{"compound": "HgZn3S3Se", "space_group": "P3m1", "method": "PBEsol", "lowest optical phonon frequency at Γ (imaginary shown as negative) [cm⁻¹]": 28.63}